First-principles data

Calculations on Ti4NbCo5 (space group P4/mmm) with r2SCAN (remark: doubtful) yield a lowest optical phonon frequency at Γ (imaginary shown as negative) of 76.04 cm⁻¹. With r2SCAN, we obtain for an Ag atom occupying a Cd lattice site in tetragonal CdGeN$_{2}$ (space group I$\bar{4}$2d) (6.25% Ag) a lattice parameter a of 4.928 angstrom, a cell length c of 8.588 angstrom, an avg. dopant–NN distance (4 neighbors) of 2.272 angstrom and a volume change per atom of -0.120 %.